Calculated properties

Sc2GaAl2N5 (R3m); hybrid DFT (HSE06) (remark: without LO-TO splitting); top optical phonon 773 cm-1
Cd5S3SeTe (R3m); DFT (r2SCAN) (remark: without LO-TO splitting); top optical phonon 289 cm-1
ordered Hg0.5Zn0.5Se (Pmc21); DFT (r2SCAN) (remark: without LO-TO splitting); top optical phonon 215 cm-1
N3NbTiZr (P-3m1); DFT (PBEsol) (remark: without LO-TO splitting); top optical phonon 681 cm-1
IrNb2Pt5 (I4/mmm), -1% uniaxial strain parallel to [100]; DFT (r2SCAN) (remark: without LO-TO splitting); top optical phonon 175 cm-1
AgC2N3 (Pnma), -2% uniaxial strain along [001]; DFT (PBEsol) (remark: doubtful: the cell isn't fully relaxed; without LO-TO splitting); top optical phonon 2337 cm-1
ScSeF (C2/m), +2.25% biaxial strain in the (001) plane; HSE06+D3 (remark: without LO-TO splitting); top optical phonon 372 cm-1
CdSn4Te5 (I4/m); hybrid DFT (HSE06) (remark: without LO-TO splitting); top optical phonon 108 cm-1
I6InPbSc (P312); PET-OMat-S (machine-learned potential) (remark: without LO-TO splitting); top optical phonon 185 cm-1
HfSi2V2Zr (I4mm); PET-MAD-S 1.6 (machine-learned potential) (remark: without LO-TO splitting); top optical phonon 375 cm-1
Mg4Co (I4/m); SevenNet-l3i5 (machine-learned potential) (remark: without LO-TO splitting); top optical phonon 254 cm-1
GaInLi2O4 (I-4), P = 3 GPa; PET-OMat-S+D3(BJ) (machine-learned potential) (remark: without LO-TO splitting); top optical phonon 639 cm-1
Hf3S8Sn (P2); MACE-MPA-0 (machine-learned potential) (remark: without LO-TO splitting); top optical phonon 359 cm-1
InLa2NaTe4 (P2/m); MACE-MPA-0 (machine-learned potential) (remark: without LO-TO splitting); top optical phonon 139 cm-1
VMoSi3Ge (Cm), +3% biaxial strain in the (100) plane; PET-MAD-S 1.6 (machine-learned potential) (remark: without LO-TO splitting); top optical phonon 399 cm-1
PtNi5 (P-6m2), +1.5% biaxial strain in the (0001) plane; DFT (r2SCAN) (remark: doubtful: the cells may be in different spin or electronic states, so their differences needn't come from the stated change; without LO-TO splitting); top optical phonon 273 cm-1
Nb5Ta (C2/m); DFT (r2SCAN) (remark: without LO-TO splitting); top optical phonon 192 cm-1
AgCoTe4 (P2/m), P = 1.5 GPa; HISS (remark: without LO-TO splitting); top optical phonon 268 cm-1
Cd2CuGaSe4 (I-4); DFT (PBEsol) (remark: without LO-TO splitting); top optical phonon 241 cm-1
D022 TaPt3 (I4/mmm); EAM (force field) (remark: without LO-TO splitting); top optical phonon 149 cm-1
ordered Al0.5In0.5Pt (Pmm2); HISS (remark: without LO-TO splitting); top optical phonon 312 cm-1
Ca4MgSr (P4/mmm); DFT (PBEsol) (remark: without LO-TO splitting); top optical phonon 195 cm-1
CdMg2SeTe2 (C222); DFT (r2SCAN) (remark: without LO-TO splitting); top optical phonon 302 cm-1
KLaHf2O6 (C2/m); DFT (PBEsol) (remark: without LO-TO splitting); top optical phonon 766 cm-1
Heusler Co2MnSn, -1.5% uniaxial strain parallel to [110]; SevenNet-l3i5 (machine-learned potential) (remark: without LO-TO splitting); top optical phonon 212 cm-1
FePd (I41/amd), +1% biaxial strain in the (001) plane, other dimensions held; DFT (PBEsol) (remark: without LO-TO splitting); top optical phonon 221 cm-1
Cl2HgO2SnSr (Cm); MACE-MPA-0 (machine-learned potential) (remark: without LO-TO splitting); top optical phonon 515 cm-1
Rb2ScSe4Y (P2/m); PET-OMAD-S (machine-learned potential) (remark: without LO-TO splitting); top optical phonon 242 cm-1
CoCuAl2 (Imm2); hybrid DFT (HSE06) (remark: without LO-TO splitting); top optical phonon 394 cm-1
Al3As2GaP2 (Pmm2), P = 6 GPa; DFT (PBEsol) (remark: without LO-TO splitting); top optical phonon 467 cm-1
Al4CuRh (P3m1); DFT (PBEsol) (remark: without LO-TO splitting); top optical phonon 353 cm-1
Cd3Ga4Mg4Zn (P-43m); DFT (r2SCAN) (remark: without LO-TO splitting); top optical phonon 242 cm-1